Calculated properties

When Sr3PtO6 (R-3) (at 300 K) is calculated with r²SCAN, the median free path of the heat carriers is 64 nm, the median vg of heat-carrying phonons is 2.5 km s⁻¹ and the median lifetime of the phonons responsible for heat conduction is 23 ps.
We ran r²SCAN on YSc3S6 (P2_1/m, No. 11) (at 600 K) and found that its median free path of the heat carriers is 7.3 nm, its median vg of heat-carrying phonons is 3.0 km s⁻¹ and its median lifetime of the phonons responsible for heat conduction is 2.4 ps.
We ran r²SCAN on Cd2SnSiP4 (I-4, No. 82) (at 300 K) and found that its median free path of the heat carriers is 410 nm, its median vg of heat-carrying phonons is 2.6 km s⁻¹ and its median lifetime of the phonons responsible for heat conduction is 120 ps.
When La2Se3 (Pnma, No. 62) (at 600 K) is calculated with r2SCAN+rVV10, the median free path of the heat carriers is 7.5 nm, the median vg of heat-carrying phonons is 1.9 km s⁻¹ and the median lifetime of the phonons responsible for heat conduction is 3.8 ps.
When Mg2Ga2Se3S2 (P-3m1, No. 164) (at 300 K) is calculated with r2SCAN+rVV10, the median free path of the heat carriers is 54 nm, the median vg of heat-carrying phonons is 2.3 km s⁻¹ and the median lifetime of the phonons responsible for heat conduction is 22 ps.
When TiVO3 (R3c) (at 300 K) is calculated with r2SCAN+U, the median free path of the heat carriers is 36 nm, the median vg of heat-carrying phonons is 4.0 km s⁻¹ and the median lifetime of the phonons responsible for heat conduction is 7.6 ps.
We ran r²SCAN on LiSrSbS3 (P2_1/c, No. 14) (at 300 K) and found that its median free path of the heat carriers is 17 nm, its median vg of heat-carrying phonons is 1.8 km s⁻¹ and its median lifetime of the phonons responsible for heat conduction is 9.2 ps.
We ran r²SCAN on SrZnAsO (P-3m1, No. 164) (at 600 K) and found that its median free path of the heat carriers is 30 nm, its median vg of heat-carrying phonons is 2.5 km s⁻¹ and its median lifetime of the phonons responsible for heat conduction is 10 ps.
We ran r²SCAN on SmSnF7 (P21/c) (at 600 K) and found that its median free path of the heat carriers is 10 nm, its median vg of heat-carrying phonons is 2.7 km s⁻¹ and its median lifetime of the phonons responsible for heat conduction is 3.8 ps.
We ran r2SCAN+rVV10 on gamma′-GaSe (R-3m) (at 300 K) and found that its median free path of the heat carriers is 120 nm, its median vg of heat-carrying phonons is 2.2 km s⁻¹ and its median lifetime of the phonons responsible for heat conduction is 47 ps.
We ran r2SCAN+rVV10 on AuAsO2 (C2, No. 5) (at 300 K) and found that its median free path of the heat carriers is 14 nm, its median vg of heat-carrying phonons is 1.6 km s⁻¹ and its median lifetime of the phonons responsible for heat conduction is 9.9 ps.
We ran r²SCAN on RbPd2F5 (Imma, No. 74) (at 300 K) and found that its median free path of the heat carriers is 2.0 nm, its median vg of heat-carrying phonons is 1.6 km s⁻¹ and its median lifetime of the phonons responsible for heat conduction is 1.4 ps.